Calculated properties

## fourth transition state in the aqueous oxidation of the Cd-Te bond of Cd(OH)(H2O)2-TeH (a cluster model of CdTe) by H2O2, 3 further explicit waters, etchant at 1 mol/L, multistep oxidation; at this point: Te-O forms and 2 H transfers
ωB97M-V/SMD//B3LYP-D4 results
Wiberg index of the scissile Cd–Te bond to the leaving group: 0.36
IAO-derived charge of the cadmium center: 1.46 e
partial charge on the leaving tellurium from intrinsic atomic orbital analysis: 0.61 e